Within harmonic transition-state theory on rev-vdW-DF2, the reaction IrF5* → IrF4* + F* on Ir(111) (remark: this method missed its lab check on barriers; further bonds break past the saddle) is found to have a log10 k_fwd (s⁻¹) at 200 °C of 8.4, a log10 k_fwd (s⁻¹) at 300 °C of 9.2, a log10 k_fwd (s⁻¹) at 400 °C of 9.8 and a base-10 logarithm of the per-site reverse rate constant in s⁻¹ at 300 °C and unit coverages of 5.8.
the reaction CH3CC* → CH2CC* + H* on Ru(10-11) was studied in harmonic transition-state theory on rev-vdW-DF2 (remark: this method missed its lab check on barriers), where its log10 k_fwd (s⁻¹) at 200 °C equals 6.6, its log10 k_fwd (s⁻¹) at 300 °C equals 7.6, its log10 k_fwd (s⁻¹) at 400 °C equals 8.4 and its base-10 logarithm of the per-site reverse rate constant in s⁻¹ at 300 °C and unit coverages equals 6.8.